We ran r2SCAN+D3(BJ)-ATM on TlRb2NO4 (space group Imm2, orthorhombic) (remark: doubtful) and found that its hole conductivity effective mass (directional harmonic mean) is 2.183 mₑ.

We ran mTASK on Sr2PdSe (space group R-3m) (remark: doubtful) and found that its hole conductivity effective mass (directional harmonic mean) is 0.429 mₑ.

We ran GLLB-SC on Hf3SSe5 (space group P3m1) and found that its hole conductivity effective mass (directional harmonic mean) is 0.312 mₑ.

We ran hybrid DFT (HSE06) on half-Heusler SnIrNb (remark: doubtful) and found that its hole conductivity effective mass (directional harmonic mean) is 0.657 mₑ.

When TiLu2O5 (space group C2/c, monoclinic) is calculated with r2SCAN+rVV10 (remark: doubtful), the hole conductivity effective mass (directional harmonic mean) is 3.526 mₑ.

When LuLa3S6 (space group P3m1, trigonal) is calculated with DFT (PBEsol), the hole conductivity effective mass (directional harmonic mean) is 0.474 mₑ, the Voigt–Reuss–Hill shear modulus is 18.90 GPa, the VRH Young's modulus is 51.68 GPa, the elastic stiffness constant C11 is 101.9 GPa and the elastic stiffness constant C12 is 70.56 GPa.

When Cs2HgGeS4 (space group C2) is calculated with DFT (PBEsol) (remark: doubtful: two programs disagree under PBEsol), the hole conductivity effective mass (directional harmonic mean) is 2.042 mₑ.

We ran DFT (r2SCAN) on Zn4Mg4S7Se (space group P3m1, trigonal) and found that its hole conductivity effective mass (directional harmonic mean) is 0.703 mₑ.

We ran AK13 on ZnCaBaAs2 (space group Cmc21, orthorhombic) and found that its hole conductivity effective mass (directional harmonic mean) is 0.426 mₑ.

When InLiNa4O4 (space group C2, monoclinic) is calculated with DFT (r2SCAN) (remark: doubtful), the hole conductivity effective mass (directional harmonic mean) is 1.822 mₑ.

When CdMg2TeSe2 (space group P21, monoclinic) is calculated with mTASK, the hole conductivity effective mass (directional harmonic mean) is 0.678 mₑ.

When ZnMgSi2O6 (space group I222, orthorhombic) is calculated with DFT (LDA), the hole conductivity effective mass (directional harmonic mean) is 2.721 mₑ.

We ran DFT (PBEsol) on Sr5Se4Te (space group Immm) and found that its hole conductivity effective mass (directional harmonic mean) is 0.423 mₑ, its Voigt–Reuss–Hill shear modulus is 27.36 GPa, its VRH Young's modulus is 67.70 GPa, its Hill-averaged Poisson ratio is 0.237 and its longitudinal wave velocity of the polycrystalline aggregate is 4.101 km s⁻¹.

We ran DFT (r2SCAN) on TlSbF4 (space group C2, monoclinic) (remark: doubtful) and found that its hole conductivity effective mass (directional harmonic mean) is 1.772 mₑ.

We ran DFT (PBEsol) on PbRhTa (space group F-43m, cubic) and found that its hole conductivity effective mass (directional harmonic mean) is 0.565 mₑ, its Voigt–Reuss–Hill shear modulus is 59.83 GPa, its VRH Young's modulus is 160.6 GPa, its elastic stiffness constant C11 is 247.0 GPa and its elastic stiffness constant C12 is 130.1 GPa.

We ran DFT (r2SCAN) on Al3Lu4N7 (space group R3m, rhombohedral) and found that its hole conductivity effective mass (directional harmonic mean) is 0.390 mₑ, its Voigt–Reuss–Hill shear modulus is 128.3 GPa, its VRH Young's modulus is 319.6 GPa, its elastic stiffness constant C11 is 390.6 GPa and its elastic stiffness constant C12 is 139.0 GPa.

We ran MS1 on MgGa2Se4 (space group I-4) and found that its hole conductivity effective mass (directional harmonic mean) is 0.912 mₑ.

When ordered SrTe0.25Se0.75 (space group R-3m, rhombohedral) is calculated with r2SCAN+D4, the hole conductivity effective mass (directional harmonic mean) is 0.571 mₑ.

When ScIn4N5 (space group I-4m2) is calculated with DFT (PBEsol) (remark: doubtful: the gap is so narrow that the bands may be inverted), the hole conductivity effective mass (directional harmonic mean) is 0.553 mₑ.

When KAuGe2 (space group P4/mmm) is calculated with DFT (r2SCAN), the hole conductivity effective mass (directional harmonic mean) is 0.468 mₑ.

We ran hybrid DFT (HSE06) on CdSr2O3 (space group Imm2, orthorhombic) (remark: doubtful) and found that its hole conductivity effective mass (directional harmonic mean) is 1.315 mₑ.

We ran PBEsol+D3 on Cd3HgSe2Te2 (space group Cmm2, orthorhombic) and found that its hole conductivity effective mass (directional harmonic mean) is 0.105 mₑ.

We ran MGGAC on Ba4Po3S (space group Pm-3m) and found that its hole conductivity effective mass (directional harmonic mean) is 0.437 mₑ.

When InAl3GaBAs6 (space group Cm, monoclinic) is calculated with r2SCAN+D3(BJ), the hole conductivity effective mass (directional harmonic mean) is 0.256 mₑ and the alloy formation enthalpy from the Cm parent compounds GaAl4BAs6 and GaIn4BAs6 is 19.11 meV atom⁻¹.

When Sr2Lu2Cu2SeS5 (space group Cm) is calculated with WC, the hole conductivity effective mass (directional harmonic mean) is 0.537 mₑ.

When ordered ZnS0.4Te0.6 (space group R3m, rhombohedral) is calculated with DFT (PBEsol), the hole conductivity effective mass (directional harmonic mean) is 0.198 mₑ.

When LiNbIrIn (space group F-43m) is calculated with DFT (r2SCAN), the hole conductivity effective mass (directional harmonic mean) is 0.275 mₑ.

When Mg4S2SeTe (space group Pm) is calculated with DFT (r2SCAN), the hole conductivity effective mass (directional harmonic mean) is 0.587 mₑ and the max. Γ phonon freq. (computed cell) is 354.1 cm^-1.

We ran DFT (PBEsol) on Cd2BeS2Se (space group Imm2, orthorhombic) and found that its hole conductivity effective mass (directional harmonic mean) is 0.321 mₑ, its Voigt–Reuss–Hill shear modulus is 24.01 GPa, its VRH Young's modulus is 64.26 GPa, its Hill-averaged Poisson ratio is 0.339 and its longitudinal wave velocity of the polycrystalline aggregate is 4.530 km s⁻¹.

We ran AM05 on HfCs2Cl4Br2 (space group C2/m, monoclinic) (remark: doubtful) and found that its hole conductivity effective mass (directional harmonic mean) is 2.848 mₑ.

When Nb2CaO6 (space group C2/m, monoclinic) is calculated with DFT (LDA), the hole conductivity effective mass (directional harmonic mean) is 1.321 mₑ.

When GaSiO3 (space group P-31m, trigonal) is calculated with DFT (PBEsol), the hole conductivity effective mass (directional harmonic mean) is 1.079 mₑ, the Voigt–Reuss–Hill shear modulus is 73.15 GPa, the VRH Young's modulus is 188.2 GPa, the elastic stiffness constant C11 is 306.8 GPa and the elastic stiffness constant C12 is 104.5 GPa.